Formula, Space group, Functional, Result
trigonal Ce₂RaTe₃, P3̄m1, r2SCAN+rVV10, formation enthalpy -1.75 eV atom⁻¹
triclinic Fe₂O₂₄P₆SnTi₃, P1, r2SCAN+U, Fe-projected spin moment magnitude from a calculation with spin-orbit coupling 3.51 μB; total spin magnetic moment with spin-orbit coupling 6.00 μB per formula unit
BaPdAuZn, R3m, r2SCAN, principal component of the electric field gradient at the barium site -12.1 ×10²¹ V/m²; Ba quadrupolar asymmetry parameter ηQ 0.00; Ba NQCC (absolute value) 69.1 MHz; position of the highest-frequency peak in the barium NQR spectrum 34.5 MHz; principal component of the electric field gradient at the palladium site 6.87 ×10²¹ V/m²; Pd quadrupolar asymmetry parameter ηQ 0.00
tetragonal Cl₄Cs₂I₂Os, I4/mmm, r2SCAN+rVV10, largest sphere-integrated spin magnetic moment 1.20 μB